Simulation summary

When wurtzite AlN [P63mc] (uniaxial [0001] strain of +1.6%, laterally clamped) is calculated with PBEsol+D3, the calculated energy band gap is 4.25 eV. As measured, unstrained AlN (wurtzite, P63mc) has a band gap of 6.2 eV (300 K, direct).

When lithium formate monohydrate (LiCH3O3) (pressure: 4 GPa) is calculated with r2SCAN+D3(BJ), the calculated energy band gap is 5.67 eV.

We ran r2SCAN+D3(BJ) on WZrS2Te2 [P-6m2] and found that its calculated energy band gap is 0.00 eV.

When BaSe [Fm-3m] (at the lattice parameters of BaTe) is calculated with GW (G₀W₀@PBEsol), the calculated energy band gap is 3.48 eV. When unstrained BaSe (NaCl type, Fm-3m) is measured, the band gap is 3.42 eV (single crystal, 2 K, indirect, X conduction band to Γ valence band).

When ordered In0.75Al0.25Sb0.5As0.5 [C2] ((100) biaxial strain, ε = +0.8%) is calculated with HSE06, the calculated energy band gap is 0.51 eV.

When RuCo3 [P-6m2] is calculated with r²SCAN, the calculated energy band gap is 0.00 eV.

When NiPdSi2 [P21/m] (on the lattice of PtPdSi2) is calculated with PBE, the calculated energy band gap is 0.00 eV.

We ran PBE on MgSn5O6 [Cm] and found that its calculated energy band gap is 1.18 eV.

We ran PBEsol+U on spinel Ni2GeO4 (ferromagnetic (001) planes stacked antiferromagnetically) and found that its calculated energy band gap is 1.93 eV.

When Se [P3121] is calculated with PBE+D3(BJ)+SOC, the calculated energy band gap is 0.24 eV. As measured, it has a band gap of 1.89 eV (300 K).

We ran HSE06@PBE on K2PdO2 [Immm] and found that its calculated energy band gap is 3.20 eV.

When ordered In0.75Ga0.25P0.75As0.25 [Pm] is calculated with PBEsol, the calculated energy band gap is 0.00 eV.

When ordered Ba0.5Sr0.5TiO3 [Fm-3m] is calculated with PBE, the calculated energy band gap is 1.75 eV. When Ba0.5Sr0.5TiO3 (alloy, Pm-3m) is measured, the optical gap is 3.05 eV (film, spin-coated at 5500 rpm on Si, annealed at 850 C, Tauc plot from reflectance).

When tetragonal SnO (+3.6% equibiaxial strain in (001), other strain components zero) is calculated with PBE+D3(BJ), the calculated energy band gap is 0.60 eV. Experimentally, unstrained SnO (P4/nmm) has a band gap of 0.7 eV (indirect, optical absorption).

We ran r2SCANh on Ta2O5 [Cmmm] and found that its calculated energy band gap is 3.37 eV. As measured, Ta2O5 (phase not stated) has a band gap of 4.2 eV (300 K).

When Ru11Mo [Pmm2] (uniaxial [100] strain of +3%, laterally clamped) is calculated with PBE, the calculated energy band gap is 0.00 eV.

When cubic BaTiO3 [Pm-3m] (+1% biaxial strain in the (001) plane) is calculated with GW (G₀W₀@PBE), the calculated energy band gap is 2.95 eV. In experiments on unstrained BaTiO3 (Pm-3m), the band gap is 3.41 eV (thermal gap from high-temperature equilibrium conductivity (above 600 C), conductivity minimum vs PO2).

We ran optB86b-vdW on Cd2ZnO3 [P-6m2] and found that its calculated energy band gap is 0.00 eV.

We ran HSE06 on WTi3Se4Te4 [P3m1] (at the lattice parameters of WMo3Se4Te4) and found that its calculated energy band gap is 0.00 eV.

We ran HSE06 on TiGeSiO6 [P2] and found that its calculated energy band gap is 6.05 eV.

When Ni4Hg3Si3 [Pm] is calculated with LDA, the calculated energy band gap is 0.00 eV.

We ran GLLB-SC on PI3 [R-3] (pressure: 4 GPa) and found that its calculated energy band gap is 2.52 eV.

We ran PBEsol+U on KLaTi2O6 [Amm2] (+2% equibiaxial strain in (001), other strain components zero) (remark: doubtful) and found that its calculated energy band gap is 2.06 eV.

When ordered Sc3Mg0.5Cd0.5C [Fm-3m] (+3% equibiaxial strain in (001), other strain components zero) is calculated with optB88-vdW, the calculated energy band gap is 0.00 eV.